Calculated properties

| crystal | case | functional | remark | result |
|---|---|---|---|---|
| a Ga vacancy near the interface of Al2SiO5 on GaN(0001) | 4.1 Å into the GaN from interface 2, the N face, (000-1), of GaN against Al2SiO5, at a site bonded to 4 N | HSE | one site in one model; a metastable level; this method missed its lab check | ε(+1/0) − E_VBM, GaN 0.97 eV; E_CBM(GaN) − ε(+1/0) 2.24 eV; Et − Ev (+1/0), a-Al2SiO5 1.92 eV; energy from the +1/0 transition level up to the amorphous Al2SiO5 CBM 3.80 eV |
| (V_N + H) near the interface of polar-oriented GaN with overlying Si3N4 | 1.5 Å into amorphous Si3N4 from interface 1 (Ga face, (0001), of GaN) | TASK | one site in one model; a metastable level in HSE06; the passivant doesn't stay bonded at the defect; the defect moves or rebonds away from this site; the same calculation in HSE06 missed its lab check | ε(+2/+1) − E_VBM, GaN 1.69 eV |